Simulation summary

[r²SCAN] a-Ga-Zn-O (cation ratio Ga:Zn = 5:1), H atom (neighbours Ga at 1.64 Å (which has 5 O), Ga at 1.71 Å (4 O); nearest O at 2.25 and 2.38 Å) at interstitial H (charge -1; as H on metal; nearest metals Ga at 1.6 Å, Ga at 1.7 Å, Ga at 2.8 Å, Ga at 3.0 Å and Ga at 3.1 Å) (remark: such values missed their lab check, which had only other elements; a learned potential made the glass; usually not the lowest form at this charge): ²H C_Q = 0.095 MHz, quadrupole asymmetry parameter η = 0.10
[LAK on r2SCAN geometries] a-In–Ga–Zn–O with cation ratio In:Ga:Zn = 1:4:1, H atom (neighbours Ga at 1.62 Å (which has 3 O), Ga at 1.79 Å (4 O); nearest O at 2.49 and 2.69 Å) at an O vacancy holding two H (charge 0; as two H on metals; the missing O was bonded to 3 Ga and 1 Zn; nearest metals Ga at 1.7 Å, Ga at 2.0 Å, Ga at 2.4 Å, Zn at 2.7 Å and Ga at 3.5 Å) (remark: such values missed their lab check, which had only other elements; a learned potential made the glass): ²H C_Q = 0.090 MHz, quadrupole asymmetry parameter η = 0.21
[HSE06 on r2SCAN geometries] a-In-Ga-O (cation ratio In:Ga = 1:5), H atom (neighbours Ga at 1.58 Å (which has 4 O); nearest O at 2.45 and 2.55 Å) at an O vacancy with one H 2.2 Å away (charge -1; as H on metal; the missing O was bonded to 3 Ga; the metals nearest to the vacant site are Ga at 1.5 Å, Ga at 1.6 Å, Ga at 2.2 Å, In at 3.2 Å and Ga at 3.4 Å) (remark: such values missed their lab check, which had only other elements; a learned potential made the glass; metals trap two of the electrons, and in HSE06 such forms are almost never as stable as charge +1): ²H C_Q = 0.067 MHz, quadrupole asymmetry parameter η = 0.12
[r²SCAN] amorphous In-Zn oxide (In:Zn = 2:1), H atom (of a hydroxyl; nearest O at 0.970 and 2.15 Å; its O has In at 2.21 Å (which has 6 O), In at 2.27 Å (5 O)) at interstitial H (charge -1; as a hydroxyl; nearest metals Zn at 2.3 Å, In at 2.5 Å, In at 2.7 Å, In at 2.8 Å and In at 2.9 Å) (remark: such values missed their lab check, which had only other elements; a learned potential made the glass; it may ionize in a larger cell; metals trap two of the electrons, and in HSE06 such forms are almost never as stable as charge +1): ²H C_Q = 0.279 MHz, quadrupole asymmetry parameter η = 0.05
[LAK on r2SCAN geometries] a-In–Ga–Zn–O with cation ratio In:Ga:Zn = 3:2:1, H atom (neighbours Zn at 1.71 Å (which has 4 O), Zn at 1.76 Å (4 O); nearest O at 2.55 and 2.62 Å) at an O vacancy with one H 2.9 Å away (charge -1; as H on metal; the missing O was bonded to 1 In, 1 Ga and 2 Zn; the metals nearest to the vacant site are Ga at 1.7 Å, In at 1.9 Å, Zn at 2.2 Å, Zn at 2.3 Å and In at 3.6 Å) (remark: such values missed their lab check, which had only other elements; a learned potential made the glass; it may ionize in a larger cell; metals trap two of the electrons, and in HSE06 such forms are almost never as stable as charge +1): ²H C_Q = 0.063 MHz, quadrupole asymmetry parameter η = 0.14